{"formula": "the aqueous cleavage of the Si-O bond of Si(CH3)2(CH2OC(O)(C(CH3)(=CH2)))-OCH3 by acid hydrolysis with H3O⁺", "case": "3 further explicit waters, etchant at 1 mol/L, associative path", "xc": "ωB97M-V/SMD//B3LYP-D4", "remark": "this method missed its lab check", "Gibbs energy of the reactant complex relative to the separated reactants (25 °C) [kJ/mol]": 21.1, "Gibbs energy of the first transition state relative to the separated reactants (Si-O forms and H transfer, 25 °C) [kJ/mol]": 52.6, "Gibbs energy of the intermediate relative to the separated reactants (adduct, 25 °C) [kJ/mol]": 50.5, "Gibbs energy of the second transition state relative to the separated reactants (Si-O breaks and H transfer, 25 °C) [kJ/mol]": 55.6, "Gibbs energy of the product complex relative to the separated reactants (25 °C) [kJ/mol]": 19.6}
{"formula": "gaseous AsHF2", "case": "name: difluoroarsine", "xc": "ωB97M-V//ωB97X-D3(BJ)", "As 4p share of the extra electron's orbital in the relaxed anion [%]": 84, "F 2p share of the extra electron's orbital in the relaxed anion [%]": 14, "root-mean-square radius of the extra electron's orbital in the relaxed anion [Å]": 1.6}
{"formula": "gas-to-solid reaction forming one TiSi₂(s) from TiI₄(g) and 8 SiH₃Cl(g), with 4 SiCl₂(g), 2 SiI₂(g) and 12 H₂(g) as by-products", "xc": "r2SCAN+rVV10//rev-vdW-DF2", "remark": "this method missed its lab check, putting depositions too far uphill", "electronic reaction energy [eV]": 9.76, "reaction free energy with each gas at 1 bar (200 °C) [eV]": 3.87, "reaction free energy with each gas at 1 bar (300 °C) [eV]": 2.78, "reaction free energy with each gas at 1 bar (400 °C) [eV]": 1.68}
{"formula": "He + Al system (two neutral atoms in free space)", "case": "energies in the center-of-mass system, collision at zero impact parameter, lowest state found", "xc": "scalar-relativistic ωB97M-V", "remark": "not checked against measurements", "distance of closest approach (at 1000 eV) [Å]": 0.1589, "distance of closest approach (at 3000 eV) [Å]": 0.0784}